Calculated properties

tetragonal Cr3Ru (space group P4/mmm, No. 123)
functional: r2SCAN
remark: doubtful
near-Fermi-level density of states (DOS, window half-width ≈ 0.4 eV): 0.728 states/eV per atom
spin polarization P close to the Fermi level: 48.71 %
maximum local spin moment: 1.859 μB

trigonal ordered Cd0.75Zn0.25S0.125Se0.875 (space group P3m1, No. 156), neutral S-on-Se antisite (S_Se) (site 1 of 7), 48-atom cell, from the pure elements
functional: SevenNet-l3i5+D3(BJ) (machine-learned potential)
formation enthalpy: -0.2 eV

tetragonal MnFe3Se4 (space group P-42m, No. 111)
functional: PBEsol
near-Fermi-level density of states (DOS, window half-width ≈ 0.4 eV): 0.968 states/eV per atom
spin polarization P close to the Fermi level: -27.69 %
maximum local spin moment: 2.284 μB

TiMoSi (space group P31m), Nb substituting for Ti, 1 in 9
functional: TM
remark: doubtful: it includes the strain energy of another functional's geometry
energy of substitution: 0.1 eV